CuAu-ordered Ga0.5Al0.5As (P-4m2, #115), point defect Mg_i, chemically ordered alloy / r2SCAN with HSE06 band edges (remark: a further charge may be stable; a lower state may be missing) / most positive thermodynamically stable charge state 2 e